DFT results

| formula | symmetry | case | theory | γ$_{surf}$ [J m⁻²] |
|---|---|---|---|---|
| AgAu$_3$In(11$\bar{2}$0) slab | P3m1, trigonal | 9.2 Å film | PBE | 0.62 |